When cubic Ni2GeO4 (Fd-3m) is calculated with DFT-r2SCAN, the lattice parameter a is 8.222 angstrom, the theoretical density is 6.071 g/cm³ and the mean nearest-neighbor separation is 1.860 angstrom. Measurements on Ni2GeO4 (Fd-3m) find a = 8.231 Å (spinel).